Simulation summary

Crystal & Space group & Case & Theory & Remark & Result \\
\hline
gas-phase protolysis WH2Cp2 + CH3OH → WH2(CH3O)Cp + CpH & - & - & ωB97M-V//ωB97X-D3(BJ) & this method missed its lab check on transition metals' reaction enthalpies & H(products) − H(reactants) at 298 K 125.2 kJ mol⁻¹; reaction Gibbs energy Δ$_r$G at 100 °C and 1 bar 110.9 kJ mol⁻¹; reaction Gibbs energy Δ$_r$G at 200 °C and 1 bar 107.6 kJ mol⁻¹; reaction Gibbs energy Δ$_r$G at 300 °C and 1 bar 104.5 kJ mol⁻¹; reaction Gibbs energy Δ$_r$G at 400 °C and 1 bar 101.5 kJ mol⁻¹ \\
amorphous In-Ga-Zn oxide (In:Ga:Zn = 2:1:1) & - & O atom (bonded to 2 In and 1 Ga; 3.93 Å from the defect) at interstitial H (charge -1; as a hydroxyl; nearest metals In at 2.7 Å, In at 2.8 Å, In at 2.9 Å, Ga at 2.9 Å and Ga at 2.9 Å) & r²SCAN & not checked against measurements; a learned potential made the glass; metals trap two of the electrons, and in HSE06 such forms are almost never as stable as charge +1; includes a lasting rearrangement of the glass; without the cell's charged background, about 0.2 eV higher per unit of positive charge; with the core hole its sign may differ & ΔE$_B$(O 1s, initial state) with respect to the pristine-film O average -0.72 eV; change in the atom's initial-state O 1s binding energy on introducing the defect 0.06 eV \\
ZrCl$_4$ on fluorinated anatase TiO$_2$(101) (5.2 terminal and 5.2 bridging F per nm²) & - & molecular adsorption, coverage 0.86 nm⁻² & r2SCAN+rVV10 & - & Q$_{Bader}$(adsorbate), net 0.04 e; adsorption-induced vacuum level shift 0.58 eV \\
anatase-phase TiO$_2$ with 1 Y substituted for Ti and 1 H inserted interstitially in a cell of 8 formula units & - & energetically preferred among sampled configurations, mechanically free & GGA-PBEsol & the same calculation in r2SCAN+rVV10 missed its lab check; these methods wrongly put other TiO2 phases below rutile & relative phase energy E − E(rutile) -45.5 meV per formula unit \\
Al vacancy on Al/V-terminated D022 Al3V(112) & - & non-reconstructed surface & GGA-PBEsol & the same calculation in r2SCAN missed its lab check on pure metals' adatoms; its lowest form is V vacancy plus V on Al's site; uses lower magnetic states in which it wasn't relaxed; this ideal face wouldn't be stable in equilibrium & diffusion barrier E$_m$ along [11$\bar{1}$] 1.59 eV; activation energy for diffusion along [11$\bar{1}$] (formation + migration), stoichiometric crystal at 300 °C 2.80 eV; migration barrier along [11$\bar{1}$] relative to the lowest metastable state on the path 1.03 eV; migration energy barrier transverse to [11$\bar{1}$] 1.35 eV; activation energy for diffusion perpendicular to [11$\bar{1}$] (formation + migration), stoichiometric crystal at 300 °C 2.55 eV; energy barrier for migration transverse to [11$\bar{1}$] from the lowest metastable minimum on the path 0.78 eV \\
amorphous In-Ga-Zn oxide (In:Ga:Zn = 4:1:1) & - & O atom (bonded to 2 In and 1 Ga; 3.86 Å from the defect) at interstitial H (charge +1; as a hydroxyl; nearest metals In at 2.4 Å, In at 2.8 Å, In at 2.8 Å, In at 2.9 Å and Ga at 3.0 Å) & r²SCAN & such values missed their lab check; a learned potential made the glass & oxygen-17 quadrupolar coupling C_Q 5.11 MHz; asymmetry parameter of the nuclear quadrupole interaction 0.58 \\
amorphous In-Ga-Zn oxide (In:Ga:Zn = 1:3:6) & - & O atom (bonded to 4 Zn; 2.88 Å from the defect) at an O vacancy holding two H (charge 0; as two H on metals; the missing O was bonded to 1 In, 1 Ga and 2 Zn; nearest metals Ga at 1.8 Å, Zn at 1.8 Å, Zn at 2.5 Å, In at 2.9 Å and Zn at 3.5 Å) & LAK on r2SCAN geometries & such values missed their lab check; a learned potential made the glass; includes a lasting rearrangement of the glass & oxygen-17 quadrupolar coupling C_Q 1.54 MHz \\
β-Si$_3$N$_4$(0001) slab capped with 6.0 NH$_2$/nm² and 6.0 NH/nm² & - & etch step (*N)2(*NH)SiF + HF(g) → (*N)2SiF2···*NH2 (HF adding across the Si-N back bond (to *NH); biaxially strained by +2%), 1.56 nm² slab model & transition-state theory on HSE06-D3(BJ)//r2SCAN+rVV10 with a CCSD(T) cluster correction & r2SCAN+rVV10 missed its lab check on barriers & log₁₀[r(1 Torr, 25 °C)/s⁻¹] for reaction from the gas phase (r per free site) -12.1; log₁₀[r(1 Torr, 250 °C)/s⁻¹] for reaction from the gas phase (r per free site) -6.0; log₁₀[r(1 Torr, 600 °C)/s⁻¹] for reaction from the gas phase (r per free site) -2.7; log10 of the rate constant in s⁻¹ for reaction from the adsorbed state at 25 °C -9.4; log10 of the rate constant in s⁻¹ for reaction from the adsorbed state at 250 °C -0.5; log10 of the rate constant in s⁻¹ for reaction from the adsorbed state at 600 °C 4.2 \\
clean Cu(100) single-crystal surface & - & ordered monolayer of the phosphonic acid C10H6F17O3P (R-PO(OH)2 → RPO3* + H2, R = 1H,1H,2H,2H-perfluorodecyl) & optB88-vdW on rev-vdW-DF2 geometries & not checked against measurements; a small difference, which magnifies errors & ΔE per added molecule (2.25 → 2.63 molecules/nm², ΔE < 0 favorable) -3.2 eV; ΔE per added molecule (2.63 → 3.16 molecules/nm², ΔE < 0 favorable) -2.7 eV \\
a shorted capacitor of tetragonal (P4mm) BaTiO3 (001) between RuO2-ended SrRuO3(001) electrodes & - & 17 cation planes thick, ending in BaO, cubic perovskite SrRuO3 strained to fit the film, abrupt single-domain model, with Sr in place of all the outermost cations at its top interface, polarized away from the top interface, at the interface that the polarization points toward & r2SCAN+rVV10 & not checked against measurements & areal density of contacts between oxygen in the film and ruthenium in the electrode 6.4 per nm²; minimum distance between O in the film and Ru in the electrode 2.05 Å; average contact length d$_{avg}$ from oxygen in the film to ruthenium in the electrode 2.05 Å; areal density of contacts between barium in the film and oxygen in the electrode 25.4 per nm²; minimum distance between Ba in the film and O in the electrode 2.81 Å; average contact length d$_{avg}$ from barium in the film to oxygen in the electrode 2.81 Å \\
β-Ga2O3 & C2/m & interstitial H, charge +1, Cs symmetry, local vibrational mode: the 3rd highest of 3, a bend or wag of H across its bond to O & PBEsol at r2SCAN's lattice & - & harm. freq. 1394 cm^-1 \\
reaction Mo(CH2CHCH2)Cp(CO)2* + H* → Mo(CH2CHCH2)(CO)2* + CpH* on Mo(110) & - & - & rev-vdW-DF2 & this method puts whole depositions too far uphill & energy of reaction with all species adsorbed separately 0.12 eV \\
aqueous conversion of [Pd(NH2OH)(OH)(H2O)2]⁺ (square planar, singlet, ligand bound by 1 amine N, protonated at O on N) to [Pd(NH2O)(H2O)2]⁺ (square planar, singlet, ligand bound by 1 O on N and 1 amine N) & - & balanced by liquid water; ligand, in any protonation state: hydroxylamine & LC-ωPBE-D3(BJ)/SMD//B3LYP-D4 with no outer waters & not checked against measurements & ΔG°(25 °C) 2.1 kJ mol⁻¹ \\
aqueous [In(C3H7NO2)(OH)(H2O)4]²⁺ & - & octahedral, singlet, ligand bound by 1 carboxyl O, protonated at amine N; ligand, in any protonation state: β-alaninate & ωB97M-V/SMD//B3LYP-D4 with no outer waters & - & WBI(In–O_carboxyl) 0.37; WBI of the In–O(hydroxide) bond 0.54; lowest In–OH2 Wiberg bond index 0.28; greatest In–O$_w$ Wiberg index among the water ligands 0.30 \\
amorphous InGaZnO_x (In/Ga/Zn molar ratio 4/2/3) & - & O atom (bonded to 1 In, 1 Ga and 2 Zn; 2.82 Å from the defect) at an O vacancy holding two H (charge +2; as one H on metal and a hydroxyl; the missing O was bonded to 2 In and 2 Ga; nearest metals Ga at 1.8 Å, Ga at 2.2 Å, In at 2.4 Å, In at 2.5 Å and Zn at 3.5 Å) & r²SCAN & not checked against measurements; a learned potential made the glass; without the cell's charged background, about 0.2 eV higher per unit of positive charge; with the core hole its sign may differ & ΔE$_B$(O 1s, initial state) with respect to the pristine-film O average 0.07 eV; change in the atom's initial-state O 1s binding energy on introducing the defect 0.20 eV \\
formation of SiF$_3$(OH) and SiH$_3$(CH$_2$SiH$_3$) from SiF$_3$(CH(SiH$_3$)$_2$) and H$_2$O in aqueous solution & - & undissociated solutes at 1 mol L⁻¹ in pure water, no explicit solvent molecules & PBE0-D3(BJ)/SMD//B3LYP-D4 & checked against only a few measurements & Δ$_r$G(25 °C) -77.7 kJ mol⁻¹ \\